Simulation summary

r²SCAN+SOC gives K₂Tl₃InCl₆ in C2 an enthalpy of formation of -1.4 eV atom⁻¹.
GGA-PBEsol gives MoZn₅ in Cmmm a mass per unit volume of 8.455 g/cc, a mean nearest-neighbour (NN) spacing of 2.654 angstrom, a cell length a of 3.760 angstrom, a length of lattice vector b of 11.51 angstrom, a lattice parameter c of 3.840 angstrom and a mean Zn-site bond distance (CN = 12) of 2.694 angstrom.
MACE-MPA-0 (machine-learned potential) predicts that ordered BaZn₁.₅Cd₀.₅O₃ in C2 has a speed of sound (shear waves, polycrystal) of 2.525 km s⁻¹ and a Debye temperature from elastic constants of 342.3 K.
r²SCAN+rVV10 gives Sr2MnO3 in Immm a net magnetization of 0.6 Bohr magnetons per atom.